DFT results

Calculations on a V(Ca) (q = 0) center in Ga4CaSr (F-43m) (periodic cell with 48 atoms) with optB88-vdW (remark: doubtful) yield a D(E) averaged from about 0.4 eV below to about 0.4 eV above E_F of 0.547 states/eV per atom.
With SevenNet-l3i5 (machine-learned potential), we obtain for a V(H) (q = 0) center in RhNaK2H6 (P-3m1) (30 atoms per supercell, pure elements as reference) a defect formation energy of 1.0 eV.